Simulation summary

crystal; space group; functional; remark; magnetization M [μB/atom]
Mn1 Na1 O4 Rb2; P2₁/m; r²SCAN+U; the magnetic order is undecided; 0.25
La1 N1 O2 Ti1; Ima2; HSE; -; 0.00
Ge1 Hf2 N2 S2; R-3m; GGA-PBE; -; 0.00
Rb2LuCl5; C2; GGA-PBE; -; 0.00
Cs1 F3 Pd1; I4/mcm; r²SCAN; -; 0.00
Cl3 Cs1 Pd1; Pm-3m; r²SCAN+rVV10; -; 0.00
As1 I1 Se1; P2₁/c; r²SCAN+rVV10; -; 0.00
CaSeO₄·2H₂O; C2/c; r²SCAN+rVV10; -; 0.00